Calculated properties

| Crystal | Space group | Case | Functional | Result |
|---|---|---|---|---|
| monoclinic Sr₂Bi₂O₂Se₃ | No. 12 | - | DFT (r2SCAN) | unit-cell edge length a 13.56 Å; lattice parameter b 4.100 Å; unit cell dimension c 9.581 Å; ρ_calc 6.420 g/cm³; average nearest-neighbour interatomic distance 2.452 Å; conventional unit-cell parameter β 123.2 degrees |
| cubic Cs₄HF₃ | No. 221 | Cl(F), site fraction 1/12 | DFT (r2SCAN) | unit-cell edge length a 6.151 Å; mean dopant–neighbour distance over the 6 closest atoms 3.295 Å; change in average atomic volume 4.252 % |
| trigonal MgZn₂O₃ | No. 164 | - | DFT (r2SCAN) | unit-cell edge length a 3.008 Å; unit cell dimension c 7.350 Å |
| monoclinic InGaAlSb₃ | No. 3 | - | DFT (r2SCAN) | unit-cell edge length a 6.290 Å; lattice parameter b 6.308 Å; unit cell dimension c 9.900 Å |
| NaCl-type gallium telluride | - | B(Te), B doping level: 3.7% | DFT (PBEsol) | unit-cell edge length a 5.762 Å; mean dopant–neighbour distance over the 6 closest atoms 2.260 Å; change in average atomic volume -1.874 % |
| triclinic hafnium tetraiodide (HfI₄) | No. 2 | - | r2SCAN+D3(BJ) | unit-cell edge length a 7.071 Å; lattice parameter b 7.256 Å; unit cell dimension c 8.448 Å |
| Na2CaZn2O4 | C2/m | - | DFT (r2SCAN) | unit-cell edge length a 11.11 Å; lattice parameter b 3.351 Å; unit cell dimension c 8.151 Å |
| ZnGeO3 | Pnma | Ag substituting for Zn, 1 in 8 | DFT (r2SCAN) | unit-cell edge length a 5.105 Å; lattice parameter b 7.291 Å; unit cell dimension c 5.048 Å; mean dopant–neighbour distance over the 4 closest atoms 2.209 Å; change in average atomic volume 1.437 % |
| monoclinic Pb₄Sn₄S₇Se | No. 6 | - | DFT (PBEsol) | unit-cell edge length a 8.265 Å; lattice parameter b 4.134 Å; unit cell dimension c 11.70 Å |
| orthorhombic Sr₂NiSi₃ | No. 25 | Co(Ni), site fraction 1/4 | DFT (r2SCAN) | unit-cell edge length a 3.938 Å; lattice parameter b 4.732 Å; unit cell dimension c 7.136 Å; mean dopant–neighbour distance over the 3 closest atoms 2.230 Å; change in average atomic volume -0.041 % |
| rhombohedral Ga₄Al₂N₅P | No. 146 | C(N) (site 3 of 3), site fraction 1/10 | DFT (r2SCAN) | unit-cell edge length a 5.659 Å; unit cell dimension c 16.12 Å; mean dopant–neighbour distance over the 4 closest atoms 1.979 Å; change in average atomic volume 0.779 % |
| Ba2AgCu | Pmc21 | Sr substituting for Ba (next to 4 Ag and 3 Cu), 1 in 16 | DFT (r2SCAN) | unit-cell edge length a 4.755 Å; lattice parameter b 6.572 Å; unit cell dimension c 8.688 Å; mean dopant–neighbour distance over the 7 closest atoms 3.430 Å; change in average atomic volume -0.690 % |
| tetragonal SrFe₂P₄ | No. 139 | - | DFT (r2SCAN) | unit-cell edge length a 6.602 Å; unit cell dimension c 5.321 Å |
| monoclinic InGa₇P₆Sb₂ | No. 6 | - | DFT (r2SCAN) | unit-cell edge length a 8.031 Å; lattice parameter b 4.013 Å; unit cell dimension c 12.02 Å |
| rhombohedral Mg₃Y₂Cu | No. 166 | - | DFT (r2SCAN) | unit-cell edge length a 5.851 Å; unit cell dimension c 14.12 Å |
| RuN2 | Pnnm | C substituting for N, 6.25% C | DFT (r2SCAN) | unit-cell edge length a 4.065 Å; lattice parameter b 4.884 Å; unit cell dimension c 2.734 Å; d_avg (doped site to nearest atom) 1.296 Å; change in average atomic volume 0.704 % |